Calculated properties

cubic Laves phase Co₂Ta by DFT (r2SCAN) => imaginary part of the dielectric constant due to interband transitions at 3 eV 20, imaginary part of the dielectric constant due to interband transitions at 5 eV 9.7